Relaxed structures from a DFT study of these cases:
- dicarbonyl(cyclopentadienyl)cobalt adsorbed on TiN(111), with a full layer of O in the places of the next N, and H on one O in three
- the reaction O-H* + CoCp(CO)2 → O-Co(CO)2* + CpH (CoCp(CO)2 = dicarbonyl(cyclopentadienyl)cobalt) on TiN(111), with a full layer of O in the places of the next N, and H on one O in three
- the reaction CoCp(CO)2 → Co(C5H5)(CO)* + CO (CoCp(CO)2 = dicarbonyl(cyclopentadienyl)cobalt) on TiN(111), with a full layer of O in the places of the next N, and H on one O in three

They can include metastable forms and reference structures, such as a clean host or a free molecule. Learned potentials proposed many of the starting structures, and made any amorphous part.

A slab (C2CoH3N36O26Ti48, net moment 1.7 μB), relaxed in r2SCAN+rVV10 with the first 48 atoms held:
116
Lattice="10.3475 0 0 -5.1737 8.9612 0 0 0 30" pbc="T T F"
O 1.725 0 6
O 6.898 0 6
O -0.862 1.494 6
O 4.311 1.494 6
O 1.725 2.987 6
O 6.898 2.987 6
O -0.862 4.481 6
O 4.311 4.481 6
O -3.449 5.974 6
O 1.725 5.974 6
O -0.862 7.468 6
O 4.312 7.468 6
Ti 3.449 0 6.95
Ti 8.623 0 6.95
Ti 0.862 1.494 6.95
Ti 6.036 1.494 6.95
Ti -1.725 2.987 6.95
Ti 3.449 2.987 6.95
Ti 0.862 4.481 6.95
Ti 6.036 4.481 6.95
Ti -1.725 5.974 6.95
Ti 3.449 5.974 6.95
Ti -4.311 7.468 6.95
Ti 0.862 7.468 6.95
N 0 0 8.169
N 5.174 0 8.169
N 2.587 1.494 8.169
N 7.761 1.494 8.169
N 0 2.987 8.169
N 5.174 2.987 8.169
N -2.587 4.481 8.169
N 2.587 4.481 8.169
N 0 5.974 8.169
N 5.174 5.974 8.169
N -2.587 7.468 8.169
N 2.587 7.468 8.169
Ti 1.725 0 9.389
Ti 6.898 0 9.389
Ti -0.862 1.494 9.389
Ti 4.311 1.494 9.389
Ti 1.725 2.987 9.389
Ti 6.898 2.987 9.389
Ti -0.862 4.481 9.389
Ti 4.311 4.481 9.389
Ti -3.449 5.974 9.389
Ti 1.725 5.974 9.389
Ti -0.862 7.468 9.389
Ti 4.312 7.468 9.389
N 0.859 1.499 10.613
N 6.035 1.494 10.615
N -1.723 2.99 10.615
N 3.455 2.984 10.612
N 0.861 4.48 10.611
N 6.035 4.473 10.611
N -1.727 5.977 10.616
N 3.448 5.977 10.609
N -4.311 7.467 10.61
N 0.864 7.467 10.61
N -1.726 8.953 10.615
N 3.447 8.959 10.609
Ti 0.002 0.005 11.826
Ti 2.588 1.488 11.833
Ti 7.766 1.49 11.831
Ti -0.001 2.995 11.843
Ti 2.593 4.476 11.829
Ti 7.754 4.486 11.85
Ti -0.005 5.974 11.836
Ti 5.183 5.964 11.823
Ti -2.609 7.465 11.848
Ti 2.583 7.47 11.844
Ti -0.001 8.957 11.839
Ti 5.177 2.981 11.852
N 1.709 5.983 13.047
N 4.305 7.473 13.042
N -0.863 1.497 13.071
N 4.317 1.503 13.068
N 1.707 2.98 13.063
N 6.879 2.993 13.076
N -0.859 4.466 13.071
N 4.32 4.466 13.06
N -3.442 5.983 13.071
N -0.856 7.465 13.079
N 1.728 8.948 13.067
N -3.436 8.954 13.061
Ti 0.89 1.409 14.249
Ti 6.072 1.425 14.249
Ti 3.364 2.982 14.246
Ti 0.898 4.545 14.247
Ti 3.436 5.93 14.195
Ti 5.975 7.47 14.213
Ti 8.621 0.037 14.276
Ti 3.501 0.063 14.253
Ti 8.535 2.991 14.254
Ti 6.054 4.568 14.265
Ti -1.678 5.91 14.254
Ti 0.876 7.461 14.323
O 2.583 4.47 15.248
O 2.584 1.487 15.258
O 7.763 1.494 15.266
O 7.752 4.485 15.267
O 0.005 5.97 15.269
O 5.127 6.018 15.343
O 2.642 7.456 15.348
O 0.001 8.954 15.267
O 5.167 8.951 15.265
O -0.001 2.983 15.38
O 5.165 2.989 15.387
O -2.59 7.47 15.383
H 0.011 2.984 16.343
H 5.163 2.959 16.349
H -2.586 7.481 16.346
Co 3.89 6.857 16.781
C 3.308 5.49 17.824
C 4.882 7.801 17.956
O 2.977 4.635 18.505
O -4.815 8.363 18.71

A slab (C2CoH3N36O26Ti48, net moment 1.7 μB), relaxed in r2SCAN+rVV10 with the first 48 atoms held:
116
Lattice="10.3475 0 0 -5.1737 8.9612 0 0 0 30" pbc="T T F"
O 1.725 0 6
O 6.898 0 6
O -0.862 1.494 6
O 4.312 1.494 6
O 1.725 2.987 6
O 6.898 2.987 6
O -0.862 4.481 6
O 4.312 4.481 6
O -3.449 5.974 6
O 1.725 5.974 6
O -0.862 7.468 6
O 4.312 7.468 6
Ti 3.449 0 6.95
Ti 8.623 0 6.95
Ti 0.862 1.494 6.95
Ti 6.036 1.494 6.95
Ti -1.725 2.987 6.95
Ti 3.449 2.987 6.95
Ti 0.862 4.481 6.95
Ti 6.036 4.481 6.95
Ti -1.725 5.974 6.95
Ti 3.449 5.974 6.95
Ti -4.312 7.468 6.95
Ti 0.862 7.468 6.95
N 0 0 8.169
N 5.174 0 8.169
N 2.587 1.494 8.169
N 7.761 1.494 8.169
N 0 2.987 8.169
N 5.174 2.987 8.169
N -2.587 4.481 8.169
N 2.587 4.481 8.169
N 0 5.974 8.169
N 5.174 5.974 8.169
N -2.587 7.468 8.169
N 2.587 7.468 8.169
Ti 1.725 0 9.389
Ti 6.898 0 9.389
Ti -0.862 1.494 9.389
Ti 4.312 1.494 9.389
Ti 1.725 2.987 9.389
Ti 6.898 2.987 9.389
Ti -0.862 4.481 9.389
Ti 4.312 4.481 9.389
Ti -3.449 5.974 9.389
Ti 1.725 5.974 9.389
Ti -0.862 7.468 9.389
Ti 4.312 7.468 9.389
N 0.861 1.5 10.611
N 6.035 1.493 10.612
N -1.719 2.99 10.611
N 3.451 2.983 10.615
N 0.861 4.479 10.614
N 6.034 4.474 10.612
N -1.726 5.981 10.615
N 3.447 5.974 10.609
N -4.311 7.468 10.61
N 0.863 7.467 10.61
N -1.727 8.957 10.616
N 3.449 8.958 10.609
Ti 0.009 0.008 11.824
Ti 2.579 1.486 11.85
Ti 7.768 1.496 11.829
Ti 5.172 2.978 11.843
Ti -2.585 4.483 11.834
Ti 2.594 4.481 11.83
Ti -0.002 5.976 11.838
Ti 5.177 5.969 11.828
Ti -2.609 7.471 11.848
Ti 2.584 7.464 11.843
Ti -0.004 8.959 11.836
Ti 0.004 2.993 11.852
N 4.307 7.461 13.042
N 1.709 8.949 13.046
N -0.854 1.505 13.06
N 4.314 1.506 13.071
N 1.706 2.979 13.076
N 6.881 2.992 13.063
N -0.856 4.467 13.068
N 4.311 4.474 13.071
N -3.436 5.979 13.061
N 1.728 5.985 13.068
N -0.855 7.468 13.079
N -3.442 8.949 13.071
Ti 8.6 0.034 14.196
Ti 6.072 1.427 14.246
Ti 8.538 2.988 14.246
Ti 0.9 4.545 14.248
Ti -1.675 5.907 14.25
Ti 5.978 7.46 14.213
Ti 3.497 0.062 14.254
Ti 0.877 1.404 14.26
Ti 3.36 2.979 14.257
Ti 6.063 4.561 14.251
Ti 3.448 5.939 14.278
Ti 0.874 7.467 14.329
O 7.756 1.5 15.248
O 2.578 1.484 15.267
O 2.59 4.478 15.266
O 7.757 4.482 15.258
O 0.001 5.978 15.267
O 5.165 5.978 15.266
O 2.642 7.479 15.328
O 0.007 8.96 15.269
O -0.008 2.982 15.385
O 5.172 2.987 15.381
O -2.588 7.462 15.381
O 5.134 8.912 15.365
H -0.006 3.008 16.348
H 5.183 2.983 16.344
H -2.588 7.453 16.345
Co 3.953 8.12 16.779
C 8.174 0.314 17.808
C 4.253 6.778 17.949
O 7.553 0.999 18.477
O 4.393 5.927 18.698

A slab (C6CoH9N36O25Ti48), relaxed in r2SCAN+rVV10 with the first 48 atoms held:
125
Lattice="10.3475 0 0 -5.1737 8.9612 0 0 0 30" pbc="T T F"
O 1.725 0 6
O 6.898 0 6
O -0.862 1.494 6
O 4.311 1.494 6
O 1.725 2.987 6
O 6.898 2.987 6
O -0.862 4.481 6
O 4.311 4.481 6
O -3.449 5.974 6
O 1.725 5.974 6
O -0.862 7.468 6
O 4.312 7.468 6
Ti 3.449 0 6.95
Ti 8.623 0 6.95
Ti 0.862 1.494 6.95
Ti 6.036 1.494 6.95
Ti -1.725 2.987 6.95
Ti 3.449 2.987 6.95
Ti 0.862 4.481 6.95
Ti 6.036 4.481 6.95
Ti -1.725 5.974 6.95
Ti 3.449 5.974 6.95
Ti -4.311 7.468 6.95
Ti 0.862 7.468 6.95
N 0 0 8.169
N 5.174 0 8.169
N 2.587 1.494 8.169
N 7.761 1.494 8.169
N 0 2.987 8.169
N 5.174 2.987 8.169
N -2.587 4.481 8.169
N 2.587 4.481 8.169
N 0 5.974 8.169
N 5.174 5.974 8.169
N -2.587 7.468 8.169
N 2.587 7.468 8.169
Ti 1.725 0 9.389
Ti 6.898 0 9.389
Ti -0.862 1.494 9.389
Ti 4.311 1.494 9.389
Ti 1.725 2.987 9.389
Ti 6.898 2.987 9.389
Ti -0.862 4.481 9.389
Ti 4.311 4.481 9.389
Ti -3.449 5.974 9.389
Ti 1.725 5.974 9.389
Ti -0.862 7.468 9.389
Ti 4.312 7.468 9.389
N 0.861 1.497 10.611
N 6.034 1.498 10.615
N -1.721 2.984 10.613
N 3.456 2.987 10.613
N 0.859 4.476 10.611
N 6.033 4.475 10.611
N -1.728 5.974 10.612
N 3.445 5.979 10.612
N -4.308 7.467 10.61
N 0.865 7.467 10.612
N -1.724 8.958 10.613
N 3.445 8.958 10.612
Ti 5.181 0.001 11.843
Ti 2.584 1.493 11.828
Ti 7.757 1.492 11.835
Ti 2.585 4.478 11.834
Ti 7.758 4.47 11.838
Ti -0.002 5.974 11.829
Ti 5.171 5.97 11.825
Ti -2.583 7.467 11.843
Ti 5.171 8.96 11.827
Ti 0 2.986 11.851
Ti 5.179 2.985 11.86
Ti 2.587 7.475 11.854
N -0.856 1.501 13.062
N 4.319 1.501 13.072
N 1.709 2.987 13.067
N 6.884 2.981 13.077
N -0.853 4.469 13.066
N 4.317 4.471 13.066
N -3.446 5.983 13.061
N 1.726 5.979 13.068
N -0.878 7.467 13.065
N 4.299 7.462 13.061
N -3.438 8.952 13.062
N 1.729 8.954 13.072
Ti 8.656 0.058 14.231
Ti 0.907 1.429 14.243
Ti 3.367 2.985 14.245
Ti 8.557 2.99 14.24
Ti 6.073 4.553 14.247
Ti -1.684 5.905 14.244
Ti 0.779 7.464 14.24
Ti 5.956 7.47 14.237
Ti 3.497 0.069 14.257
Ti 6.077 1.427 14.262
Ti 0.899 4.544 14.268
Ti 3.489 5.9 14.251
O 0.015 -0.001 15.241
O -2.589 4.49 15.244
O 2.585 1.489 15.266
O 2.586 4.48 15.266
O -0.005 5.973 15.266
O 5.172 5.983 15.263
O 0.001 8.951 15.272
O 7.803 1.469 15.389
O -0.005 2.975 15.375
O 5.155 2.992 15.369
O -2.59 7.463 15.376
O 2.572 7.465 15.365
H -0.203 2.868 16.324
H 5.129 3.028 16.333
H -2.595 7.432 16.339
H 2.5 7.533 16.324
H 4.287 8.07 17.178
Co 8.019 1.669 17.331
C 7.115 3.089 17.559
H 0.545 1.239 17.82
C 3.943 8.845 17.844
O 6.5 4.012 17.9
C -0.458 1.038 18.167
H 1.946 8.112 18.554
C 2.715 8.869 18.555
C 9.108 1.819 19.049
C 7.861 1.126 19.278
H -0.963 2.765 19.488
H 7.062 1.475 19.913

A slab (C7CoH9N36O26Ti48, net moment 1.3 μB), relaxed in r2SCAN+rVV10 with the first 48 atoms held:
127
Lattice="10.3475 0 0 -5.1737 8.9612 0 0 0 30" pbc="T T F"
O 1.725 0 6
O 6.898 0 6
O -0.862 1.494 6
O 4.311 1.494 6
O 1.725 2.987 6
O 6.898 2.987 6
O -0.862 4.481 6
O 4.311 4.481 6
O -3.449 5.974 6
O 1.725 5.974 6
O -0.862 7.468 6
O 4.312 7.468 6
Ti 3.449 0 6.95
Ti 8.623 0 6.95
Ti 0.862 1.494 6.95
Ti 6.036 1.494 6.95
Ti -1.725 2.987 6.95
Ti 3.449 2.987 6.95
Ti 0.862 4.481 6.95
Ti 6.036 4.481 6.95
Ti -1.725 5.974 6.95
Ti 3.449 5.974 6.95
Ti -4.311 7.468 6.95
Ti 0.862 7.468 6.95
N 0 0 8.169
N 5.174 0 8.169
N 2.587 1.494 8.169
N 7.761 1.494 8.169
N 0 2.987 8.169
N 5.174 2.987 8.169
N -2.587 4.481 8.169
N 2.587 4.481 8.169
N 0 5.974 8.169
N 5.174 5.974 8.169
N -2.587 7.468 8.169
N 2.587 7.468 8.169
Ti 1.725 0 9.389
Ti 6.898 0 9.389
Ti -0.862 1.494 9.389
Ti 4.311 1.494 9.389
Ti 1.725 2.987 9.389
Ti 6.898 2.987 9.389
Ti -0.862 4.481 9.389
Ti 4.311 4.481 9.389
Ti -3.449 5.974 9.389
Ti 1.725 5.974 9.389
Ti -0.862 7.468 9.389
Ti 4.312 7.468 9.389
N 0.859 1.496 10.612
N 6.036 1.493 10.611
N -1.719 2.986 10.611
N 3.453 2.987 10.612
N 0.863 4.479 10.611
N 6.031 4.477 10.611
N -1.727 5.979 10.611
N 3.447 5.976 10.612
N 0.867 7.467 10.611
N 6.035 7.467 10.612
N -1.728 8.957 10.611
N 3.448 8.957 10.611
Ti 0 0.002 11.834
Ti 2.585 1.492 11.838
Ti 7.763 1.494 11.829
Ti 0.006 2.994 11.838
Ti 5.179 2.979 11.838
Ti 2.591 4.474 11.832
Ti 7.759 4.479 11.83
Ti -0.005 5.974 11.826
Ti 5.172 5.97 11.835
Ti -2.597 7.47 11.84
Ti -0.006 8.958 11.826
Ti 2.586 7.467 11.852
N 4.313 1.508 13.06
N 9.484 1.489 13.07
N 1.71 2.984 13.066
N 6.882 2.991 13.058
N -0.856 4.464 13.058
N 4.308 4.48 13.074
N -3.442 5.983 13.06
N 1.731 5.982 13.064
N -0.862 7.468 13.066
N 4.298 7.468 13.068
N -3.441 8.948 13.064
N 1.732 8.949 13.062
Ti 3.49 0.067 14.246
Ti 0.899 1.423 14.245
Ti 6.069 1.431 14.225
Ti 8.541 2.983 14.239
Ti 0.901 4.545 14.242
Ti 6.069 4.548 14.246
Ti -1.687 5.906 14.236
Ti 5.966 7.468 14.239
Ti 8.637 0.011 14.309
Ti 3.371 2.995 14.254
Ti 3.455 5.964 14.309
Ti 0.843 7.47 14.289
O 7.76 1.5 15.242
O -0.007 5.96 15.239
O 5.177 5.974 15.248
O 0 0 15.27
O 5.165 0.009 15.25
O 2.586 1.491 15.259
O 2.579 4.479 15.266
O 7.758 4.479 15.254
O -0.005 2.986 15.377
O 5.18 2.98 15.382
O -2.575 7.462 15.383
O 2.579 7.466 15.368
H 5.233 2.9 16.342
H -0.017 2.996 16.339
H -2.502 7.435 16.345
H 5.268 7.747 17.274
Co 2.107 7.707 17.361
C 6.895 0.468 17.61
H 5.455 5.127 17.632
C 0.463 7.084 17.644
O 6.504 1.502 17.929
O -0.625 6.91 17.982
C 4.741 5.801 18.083
C 4.982 7.272 18.218
H 3.081 4.494 18.572
C 3.524 5.48 18.56
C 3.684 7.784 18.804
H 5.801 7.475 18.925
C 2.861 6.684 19.07
H 3.642 8.719 19.345
H 2.059 6.658 19.795
